Computed values

## interstitial Rh in amorphous Y2Si2O7, ε_F = E_g/2, referenced to the VBM
DD-PBE0 on r²SCAN geometries results
remark: not checked against measurements; a learned potential made the glass
minimum-energy charge state q: 1 e

## SiC (space group F-43m, No. 216), C vacancy at the Si-core 90° Shockley partial, Burgers vector 1/6⟨112⟩, line along ⟨110⟩, glide plane (111), core structure: glide set, with the double-period reconstruction, one defect per 12.3 Å of line
HSE06 on r²SCAN geometries results
remark: not checked against measurements
most stable charge state at the dislocation core with the Fermi level at mid-gap: 2 e
most stable charge state in the bulk with the Fermi level at mid-gap: 2 e
+2/+1 charge-state transition energy at the dislocation core, referenced to the bulk valence band edge: 1.13 eV
+1/0 charge-state transition energy at the dislocation core, referenced to the bulk valence band edge: 1.22 eV
charge transition level ε(+2/+1) in the bulk, relative to the VBM: 1.75 eV
charge transition level ε(+1/0) in the bulk, relative to the VBM: 1.82 eV

## Si (space group Fd-3m, No. 227), calcium interstitial at the 90° Shockley partial, Burgers vector 1/6⟨112⟩, line along ⟨110⟩, glide plane (111), core structure: glide set, with the single-period reconstruction, one defect per 15.4 Å of line
HSE06 on r²SCAN geometries results
remark: not checked against measurements
most stable charge state at the dislocation core with the Fermi level at mid-gap: 2 e
most stable charge state in the bulk with the Fermi level at mid-gap: 2 e
+2/+1 charge-state transition energy at the dislocation core, referenced to the bulk valence band edge: 0.80 eV
charge transition level ε(+2/+1) in the bulk, relative to the VBM: 0.92 eV

## GaSb (space group F-43m, No. 216), H_i at the Ga-terminated core of the 30° Shockley partial, Burgers vector 1/6⟨112⟩, line along ⟨110⟩, glide plane (111), core structure: glide set, with its core atoms paired along the line, one defect per 17.3 Å of line
HSE06 on r²SCAN geometries results
remark: not checked against measurements; an electronic state is unsure
most stable charge state at the dislocation core with the Fermi level at mid-gap: 1 e
most stable charge state in the bulk with the Fermi level at mid-gap: 1 e
charge transition level ε(+1/-1) in the bulk, relative to the VBM: 0.49 eV

## extra germanium atom in amorphous hydrogenated silicon carbide (a-SiC:H) with H content of 42%, ε_F = E_g/2, referenced to the VBM
PBEsol on r²SCAN geometries results
remark: not checked against measurements; the glass is a bond-switching model; no lower charge was tried
minimum-energy charge state q: 0.00 e

## interstitial Rh in amorphous Si4O5N2, ε_F = E_g/2, referenced to the VBM
PBEsol on r²SCAN geometries results
remark: not checked against measurements; a learned potential made the glass; no lower charge was tried
minimum-energy charge state q: -1 e

## GaP (space group F-43m, No. 216), oxygen on the phosphorus sublattice at the Ga-core 30° Shockley partial dislocation, Burgers vector 1/6⟨112⟩, line along ⟨110⟩, glide plane (111), core structure: glide set, with its core atoms paired along the line, one defect per 15.4 Å of line
HSE06 on r²SCAN geometries results
remark: not checked against measurements
most stable charge state at the dislocation core with the Fermi level at mid-gap: 1 e
most stable charge state in the bulk with the Fermi level at mid-gap: 1 e
charge transition level ε(+1/0) in the bulk, relative to the VBM: 1.39 eV
charge transition level ε(0/-1) in the bulk, relative to the VBM: 1.48 eV

## GaN (space group P63mc, No. 186), Ca substituting for Ga at an a-type threading edge dislocation (TED), Burgers vector 1/3⟨11-20⟩, line along [0001], glide plane (1-100), core structure: 5/7 ring, one defect per 10.4 Å of line
HSE06 on r²SCAN geometries results
remark: not checked against measurements
most stable charge state at the dislocation core with the Fermi level 51% of the way up the gap: 0.00 e
equilibrium charge state q in the bulk for E_F = E_VBM + 51% of E_g: -1 e
0/-1 charge-state transition energy at the dislocation core, referenced to the bulk valence band edge: 1.79 eV
charge transition level ε(+1/0) in the bulk, relative to the VBM: 0.03 eV
charge transition level ε(0/-1) in the bulk, relative to the VBM: 0.25 eV

## interstitial Co in amorphous Zr2Al2O7, ε_F = E_g/2, referenced to the VBM
r²SCAN results
remark: not checked against measurements; a learned potential made the glass
minimum-energy charge state q: 2 e

## InP (space group F-43m, No. 216), copper on the indium sublattice at the In-core 30° Shockley partial dislocation, Burgers vector 1/6⟨112⟩, line along ⟨110⟩, glide plane (111), core structure: glide set, with its core atoms paired along the line, one defect per 16.7 Å of line
HSE06 on r²SCAN geometries results
remark: not checked against measurements
most stable charge state at the dislocation core with the Fermi level 65% of the way up the gap: 0.00 e
equilibrium charge state q in the bulk for E_F = E_VBM + 65% of E_g: -2 e
charge transition level ε(0/-1) in the bulk, relative to the VBM: 0.21 eV
charge transition level ε(-1/-2) in the bulk, relative to the VBM: 0.65 eV

## interstitial Ag in amorphous In2O3, ε_F = E_g/2, referenced to the VBM
HSE06 on r²SCAN geometries results
remark: not checked against measurements; a learned potential made the glass
minimum-energy charge state q: 2 e

## Ge (space group Fd-3m, No. 227), N_Ge at the 30° Shockley partial, Burgers vector 1/6⟨112⟩, line along ⟨110⟩, glide plane (111), core structure: glide set, with its core atoms paired along the line, one defect per 16.1 Å of line
HSE06 on r²SCAN geometries results
remark: not checked against measurements; an electronic state is unsure
most stable charge state at the dislocation core with the Fermi level at mid-gap: -1 e
most stable charge state in the bulk with the Fermi level at mid-gap: -1 e
0/-1 charge-state transition energy at the dislocation core, referenced to the bulk valence band edge: 0.24 eV
charge transition level ε(+1/0) in the bulk, relative to the VBM: 0.34 eV
charge transition level ε(0/-1) in the bulk, relative to the VBM: 0.36 eV

## AlAs (space group F-43m, No. 216), arsenic on the aluminum sublattice at the Al-core 30° Shockley partial dislocation, Burgers vector 1/6⟨112⟩, line along ⟨110⟩, glide plane (111), core structure: glide set, with its core atoms paired along the line, one defect per 16.1 Å of line
HSE06 on r²SCAN geometries results
remark: not checked against measurements
most stable charge state at the dislocation core with the Fermi level at mid-gap: 2 e
most stable charge state in the bulk with the Fermi level at mid-gap: 1 e
charge transition level ε(+2/+1) in the bulk, relative to the VBM: 0.69 eV
charge transition level ε(+1/0) in the bulk, relative to the VBM: 1.13 eV